hydroxylated wurtzite ZnO(0001) surface with 5.6 OH per nm² in bridge sites, surface Zn atom (bonded to 3 O, and to N of the adsorbate; 1.1 Å below the adsorbate-free surface's top heavy atom) beside the adsorbed product of the step OH* + aniline → NHPh* + H2O, surface concentration Γ = 0.92 nm⁻² / r2SCAN ΔSCF on r2SCAN+rVV10 geometries (remark: the slab has an unscreened polarization field; the product may have lower forms) / core-hole screening contribution to the Zn 2p3/2 BE shift relative to the substrate signal: 0.01 eV